formula & functional & remark & relative energy of substitutional W, referenced to the most stable W state there [eV] & energy of the W_Rh–v_Rh pair above the most favourable W configuration there [eV] \\
\hline
W grain-boundary diffusion in the Σ = 11 (113)[1-10] symmetric tilt GB of FCC Rh & RPBE & the same calculation in r2SCAN missed its lab check & 0.00 & 1.38 \\